First-principles data

| Compound | Space group | System | Method | Remark | Result |
|---|---|---|---|---|---|
| amorphous In-Ga-Zn-O (In:Ga:Zn = 2:3:1) | - | Ga atom (bonded to 4 O; 2.79 Å from the defect) at interstitial H (charge -1; as a hydroxyl; nearest metals Ga at 2.4 Å, Ga at 2.8 Å, Zn at 2.8 Å, In at 2.9 Å and In at 3.1 Å) | r²SCAN | not checked against measurements; a learned potential made the glass; it may ionize in a larger cell; metals trap two of the electrons, and in HSE06 such forms are almost never as stable as charge +1; includes a lasting rearrangement of the glass; without the cell's charged background, about 0.2 eV higher per unit of positive charge; with the core hole its sign may differ | initial-state ΔBE(Ga 1s) vs. the Ga mean in the defect-free film -0.42 eV; initial-state contribution to the Ga 1s binding energy shift, referenced to the same atom with no defect present 0.24 eV |
| CO2 adsorbed on Ru/Si-terminated CsCl-type RuSi(110) precovered with 6.2 CO per nm² | - | lateral cell area: 0.97 nm² | r2SCAN+rVV10//rev-vdW-DF2 | the same calculation in rev-vdW-DF2 missed its lab check on clean surfaces | adsorption energy E_ads (negative = bound) -0.28 eV; ΔΔE_ads vs. clean surface (positive = weaker binding) -0.05 eV |
| BH3(ads) → BH2(ads) + H(ads) on Rh(211) with 1.7 nm⁻² of preadsorbed hexafluoroacetylacetonate | - | 1.78 nm² cell, hfac: hexafluoroacetylacetonate | harmonic transition-state theory on optB88-vdW//rev-vdW-DF2 | the same calculation in rev-vdW-DF2 missed its lab check on clean surfaces' barriers; the layer has a lower arrangement that the search missed; the search may have missed a lower arrangement of the layer | log10 of the rate constant of the forward reaction in s⁻¹ at 200 °C 11.8; log10 of the rate constant of the forward reaction in s⁻¹ at 300 °C 12.2; log10 of the rate constant of the forward reaction in s⁻¹ at 400 °C 12.5; log10 kb (s⁻¹ per site, unit coverages) at 300 °C 8.4 |
| amorphous In-Ga-Zn-O (In:Ga:Zn = 1:4:1) | - | Ga atom (bonded to 4 O at 1.81 to 1.88 Å), defect-free quenched configuration #3 | HSE06 on r2SCAN geometries | such values missed their lab check; a learned potential made the glass; the sign means little, as η is near 1 | NQCC C_Q for Ga-71 15.3 MHz |
| fluorinated bixbyite In2O3(111) with 3.4 F/nm² | - | ligand transfer F* + AlCl(CH3)2 → CH3* + AlFCl(CH3), which hands CH3 to a top In atom (originally bonded to 3 O and 3 F; already with 2 CH3 in place of as many F; already 2.7 Å from its original site), A = 1.78 nm² per surface cell | rev-vdW-DF2//r2SCAN+rVV10 | r2SCAN+rVV10 missed its lab check on barriers; other bonds change too; the barrier may be largely the molecule's release from another site; the reagent may bind far more strongly at the surface's O | overall barrier including desorption (largest rise from any state to a later one) 2.00 eV |
| hydroxylated low-cristobalite SiO2(101) with 4.9 non-geminal silanols per nm² | - | etch step (*O)3Si(OH) + HF(g) + H2O(g) → (*O)2SiF(OH) + *OH + H2O(g) (HF breaking the Si-O back bond, with H2O as the proton's relay), A = 1.63 nm² per surface cell | transition-state theory on rev-vdW-DF2//r2SCAN+rVV10 | r2SCAN+rVV10 missed its lab check on barriers; the products lie above the transition state | lg(k/s⁻¹) at 25 °C, reactant already adsorbed -8.2; lg(k/s⁻¹) at 250 °C, reactant already adsorbed 0.5 |
| AlCTa2 | P6_3/mmc | interstitial Ti diffusion | optB86b-vdW on r2SCAN geometries | not checked against measurements; a lower, disordered structure isn't counted; a lower resting form isn't counted | activation energy for migration within the (001) plane 0.94 eV; dissolution energy of Ti at the rate-limiting saddle point (reference: bulk titanium) 3.32 eV |
| fluorinated (001) surface of monoclinic HfO2 with a bridging F coverage of 7.6 nm⁻² | - | N atom (bonded to H and 2 C, and to Hf of the surface; donating an H bond to O) of intact adsorbed HNMe2, θ = 0.95 nm⁻² | PBEsol ΔSCF on r2SCAN+rVV10 geometries | not checked against measurements; one of several forms of this termination; the surface is metastable, as it has a lower form | N 1s core-level shift with respect to N with H and 2 C neighbors in free HNMe2 0.68 eV |
| vapor-phase protonolysis of Al(CH3CH(CH3)O)(CH3)I with HI, yielding Al(CH3CH(CH3)O)I2 + CH4 | - | - | PW6B95-D3(BJ)//ωB97X-D3(BJ) | - | heat of reaction ΔH at 298 K -135.5 kJ mol⁻¹ |
| amorphous Ga-Zn-O with Ga:Zn = 5:1 | - | O atom (bonded to 3 Ga at 1.82 to 2.06 Å), defect-free quenched configuration #3 | r²SCAN | such values missed their lab check; a learned potential made the glass | ¹⁷O quadrupolar coupling constant C_Q 5.57 MHz; electric field gradient asymmetry parameter 0.36 |
| H2O adsorbed on a (110) molybdenum surface already carrying 2.3 ethylcyclopentadienyl ligands per square nanometer | - | lateral cell area: 1.75 nm² | r2SCAN+rVV10//rev-vdW-DF2 | the same calculation in rev-vdW-DF2 missed its lab check on clean surfaces; the clean surface's cell may differ in width | ΔΔE_ads vs. clean surface (positive = weaker binding) 0.32 eV |
| reaction Ir(Me-amd)(CO)2* → Ir(Me-amd)(CO)* + CO* on Ir(111) precovered with 7.4 O per nm² | - | 1.61 nm² cell, Me-amd: N,N'-dimethylacetamidinate | r2SCAN+rVV10//rev-vdW-DF2 | the same calculation in rev-vdW-DF2 missed its lab check on clean surfaces' barriers; the barrier may be too high, as the path starts above the reactants' lowest state | activation energy from the adsorbed reactant 0.57 eV; transition-state energy referenced to the vapour-phase reactant -2.43 eV; transition-state energy relative to that on the clean surface, both referenced to the gas phase 1.56 eV |
| initially clean GaAs(110) after adsorption of 11.8 Br atoms per nm² | - | removal of one surface atom as AsBr3(g), A = 1.35 nm² per surface cell | r2SCAN+rVV10 | not checked against measurements; a rebuilt layer, which a real surface needn't reach; an upper bound | removal energy of the most easily removed site found, with surface species providing any ligands 1.64 eV |
| β-Ga2O3 | C2/m | Tc on Ga's site, charge +1, spin 3/2, on the Ga site with 6 O at a mean 2.00 Å, about Cs symmetry, nucleus: Tc with 6 O at 1.97 to 2.05 Å, part of the defect and with the most spin | r2SCAN on HSE06 geometries | - | integrated spin magnetization in the atom's Voronoi volume 2.366 electrons |
| ordered Ga0.75Al0.25P | P-43m | As replacing Ga, chemically ordered alloy | HSE | a further charge may be stable | most positive thermodynamically stable charge state 2 e; lowest stable defect charge state 0.00 e |
| amorphous Ga-Zn-O with Ga:Zn = 2:1 | - | O atom (bonded to 2 Ga and 1 Zn; 3.17 Å from the defect) at interstitial H (charge -1; as H on metal; nearest metals Ga at 1.6 Å, Zn at 1.9 Å, Ga at 3.0 Å, Ga at 3.3 Å and Ga at 3.6 Å) | r²SCAN | not checked against measurements; a learned potential made the glass; usually not the lowest form at this charge; includes a lasting rearrangement of the glass; without the cell's charged background, about 0.2 eV higher per unit of positive charge; with the core hole its sign may differ | initial-state ΔBE(O 1s) vs. the O mean in the defect-free film 0.21 eV; initial-state contribution to the O 1s binding energy shift, referenced to the same atom with no defect present 0.10 eV |
| gas-phase channel e⁻ + TiCl4·C5H5N → TiCl3·C5H5N + Cl⁺ + 2 e⁻ | - | py: pyridine | ωB97M-V//ωB97X-D3(BJ) | not checked against measurements | thermochemical threshold Eth(0 K) 15.79 eV |
| single W adatom on Ta(110) with 0.25 ML Pd substituted into the top layer | - | - | r2SCAN+rVV10 | the added element's arrangement is assumed | exchange-reaction energy with a surface atom -1.875 eV |
| ZrSiO4 | I41/amd | interstitial H, charge +1, C1 symmetry, local vibrational mode: the 3rd highest of 4, a bend or wag of H across its bond to O, in a phonon gap | RPBE at r2SCAN's lattice | its lab check passed, but had no case like this | harmonic wavenumber 831 cm-1 |
| O vacancy with 2 neighboring O replaced by 2 N, near the a-Al2O3/a-InGa3Zn2O8 interface | - | 0.7 Å from interface 1 on the amorphous Al2O3 side | HISS | one site in one model; a metastable level in HSE06; the defect moves or rebonds away from this site; includes a wider rearrangement of the stack; an unsure charge correction; a broken-symmetry spin state; the same calculation in HSE06 missed its lab check | thermodynamic transition level ε(+5/+4) relative to the valence band maximum of amorphous InGa3Zn2O8 1.03 eV |
| Zr(NH2)Cl3···NH3 precursor complex on the gas-phase protolysis pathway to Zr(NH2)2Cl2 + HCl | - | singlet spin state | PW6B95-D3(BJ)//ωB97X-D3(BJ) | not checked against measurements | 298 K enthalpy referenced to the isolated reactants -81.6 kJ mol⁻¹ |
| normal spinel Al2MgO4 | - | Ru replacing Mg | DD-RSH-CAM | a charge may not be stable; a further charge may be stable | lowest stable defect charge state -3 e |
| the transition state of the gas-phase protolysis IrF6 + CH3C(O)OH → Ir(CH3C(O)O)F5 + HF | - | quartet path | ωB97X-D3(BJ) | - | length of the forming H–F bond 0.95 Å; MBO(H···F) for the bond being formed 0.90 |
| oxygen vacancy near the Al2O3/GaN(0001) interface | - | Al2O3/GaN interface #1 (Ga-polar, (0001)), 2.7 Å on the amorphous Al2O3 side | r²SCAN | one site in one model; one charge is only metastable; includes a wider rearrangement of the stack; the carrier is trapped on other atoms nearby; a lower structure may be missing; the same calculation in HSE06 missed its lab check | ε(+2/+1) − E_VBM, GaN 3.29 eV |